Calculated properties

## monoclinic ordered In0.375Al0.625N (Cm, monoclinic)
optB88-vdW results
computed widest gap near the Fermi level: 1.860 eV
computed gap between filled and empty levels: 1.860 eV

## orthorhombic ordered Mg1.5Zn0.5SnO4 (Imm2, orthorhombic), point defect Zn_Sn^0, 28-atom cell, chemical potentials of the pure elements
MACE-MPA-0 (machine-learned potential) results
formation energy: 3.58 eV

## orthorhombic Ta3TiCo12 (Immm, orthorhombic)
DFT (PBEsol) results
formation energy: -0.19 eV/atom

## thortveitite (Sc2Si2O7) (C2/m, monoclinic), point defect Pd_Sc, with 25% palladium
optB88-vdW results
computed widest gap near the Fermi level: 2.076 eV
computed gap between filled and empty levels: 0.247 eV

## orthorhombic Ga4Al2As5P (C222, orthorhombic)
DFT (PBEsol) results
volume: 22.3 Å³/atom

## rhombohedral Sc2GeSe4 (R3m, rhombohedral), point defect V_Se^0 (site 1 of 4), simulation box of 28 atoms
TM results
computed widest gap near the Fermi level: 0.614 eV
computed gap between filled and empty levels: 0.000 eV

## MgPd2Sb (Fm-3m), Bi substituting for Sb, 1 in 8
optB88-vdW results
density of states within about 0.4 eV of the Fermi level: 0.322 states/eV per atom

## orthorhombic Hf2CuSi4(001) slab (Cmcm, orthorhombic), t_film = 7.3 Å
DFT (PBEsol) results
surface energy: 2.03 J/m2

## orthorhombic ordered Mg0.5Zn0.5S (Pmn21, orthorhombic)
DFT (PBEsol) results
computed smallest direct gap: 2.642 eV

## LaNiN (P42/mmc)
hybrid DFT (HSE06) results
formation energy: -0.92 eV/atom

## cubic BaF2(110) slab (Fm-3m, cubic), t_film = 10.9 Å
hybrid DFT (HSE06) results
computed smallest direct gap: 7.229 eV
experiment: bulk BaF2 (fluorite, Fm-3m): smallest direct gap = 11.0 eV (single crystal, Γ15-Γ1 interband transition, above exciton peak, reflection spectra)

## Sc3Te2S2 (C2/m)
DFT (PBEsol) results
elastic Debye temperature: 324.6 K

## rhombohedral Ba2N(11-20) slab (R-3m, rhombohedral), t_film = 7.9 Å
DFT (LDA) results
work function: 2.16 eV

## MoRu (C2), (100) surface, 3.5 Å film
DFT (PBEsol) results
work function: 4.41 eV

## trigonal InBi4Te7 (P-3m1, trigonal), point defect W_Bi (site 1 of 2), with 25% tungsten
r²SCAN+D3(BJ) results
density of states within about 0.4 eV of the Fermi level: 0.419 states/eV per atom

## monoclinic Pb3S2Se(010) slab (P21/m, monoclinic), t_film = 8.4 Å
DFT (LDA) results
ionization potential: 4.85 eV